{"formula": "Ir4Mn3Ge", "sg": "P-6m2", "xc": "r²SCAN", "density [g/cm³]": 14.87, "energy above competing phases [meV/atom]": 181, "cohesive energy [eV/atom]": 5.51, "states at Fermi level [per eV per atom]": 0.57}
{"formula": "Nd3Pr", "sg": "I4/mmm", "xc": "r²SCAN", "formation energy [eV/atom]": 0.01}
{"formula": "ZrGdO4", "sg": "P-1", "xc": "r²SCAN", "remark": "the magnetic order is undecided", "largest atomic moment [μB]": 6.86, "magnetisation [T]": 0.55, "lead of parallel spins over the best other order [meV per magnetic atom]": -1}
{"formula": "CoNiSi", "sg": "Pnma", "xc": "r²SCAN", "volume [Å³/atom]": 10.6}
{"formula": "Ti2CaO4", "sg": "I4_122", "xc": "r²SCAN", "bulk modulus [GPa]": 128}
{"formula": "ReTeS", "sg": "F-43m", "case": "(100) slab", "xc": "r2SCAN+rVV10", "work function [eV]": 4.81}
{"formula": "Cu2ZnMnAs2O8", "sg": "C2/m", "xc": "r²SCAN", "volume [Å³/atom]": 11.3}
{"formula": "Mo3BN5", "sg": "P1", "xc": "r²SCAN", "remark": "the magnetic order is undecided", "magnetic moment [μB/atom]": 0.04}
{"formula": "Fe4Ti6GeC6As", "sg": "Pmm2", "xc": "r²SCAN", "shear modulus [GPa]": 127, "Young's modulus [GPa]": 312}
{"formula": "Cu3FeSc2Rh2O9", "sg": "P-6m2", "xc": "r2SCAN+U", "gain of a spin spiral over the lowest collinear order [meV per magnetic atom]": 17.5, "twist of the spin spiral [° per nm]": 750, "period of the spin spiral [Å]": 5, "angle from collinear of the spiral's nearest spins that turn [°]": 60}
{"formula": "W2S5", "sg": "R-3m", "xc": "r2SCAN+rVV10", "volume [Å³/atom]": 18.6}
{"formula": "Ru3FeBaKAs4", "sg": "Pmm2", "xc": "r²SCAN", "volume [Å³/atom]": 21.4}
{"formula": "Ga2MgGeO6", "sg": "R3", "xc": "r²SCAN", "volume [Å³/atom]": 9.6}
{"formula": "NiPd", "sg": "P-6m2", "xc": "r²SCAN", "largest atomic moment [μB]": 0.96, "magnetisation [T]": 0.51, "size of the spin polarisation at Fermi level [%]": 82, "lead of parallel spins over the best other order [meV per magnetic atom]": 28.2}
{"formula": "W2Ti4N7", "sg": "P-3m1", "case": "NSP calculation", "xc": "r²SCAN", "formation energy [eV/atom]": -1.24}
{"formula": "MoTaRhO7", "sg": "P2_1/c", "xc": "r2SCAN+rVV10", "formation energy [eV/atom]": -2.16}